Calculated properties

zinc oxide ZnO, defect pair of nitrogen at the oxygen position and nitrogen at the oxygen position, charge +1, spin 1/2, about C1 symmetry, nucleus: Zn with 3 O at 1.92 to 1.93 Å and 1 N at 2.11 Å, 2.82 Å from the atom with the most spin / PBEsol on HSE06 geometries (remark: this charge is never the stable one; the isotropic part lacks core polarization) / isotropic hyperfine coupling constant of ⁶⁷Zn: 35.3 MHz / ⁶⁷Zn dipolar hyperfine coupling T (A∥ = a_iso + 2T): 3.10 MHz
indium gallium zinc oxide InGaZnO4 (P2/m), defect pair of a gallium antisite on the zinc site and the zinc vacancy, Ga and Zn ordered in rows, charge 0, spin 1/2, about Cs symmetry, nucleus: Zn with 4 O at 1.96 to 2.02 Å, 4.38 Å from the atom with the most spin / r2SCAN on HSE06 geometries (remark: this charge is never the stable one; the isotropic part lacks core polarization) / isotropic hyperfine coupling constant of ⁶⁷Zn: -4.03 MHz / ⁶⁷Zn dipolar hyperfine coupling T (A∥ = a_iso + 2T): 0.72 MHz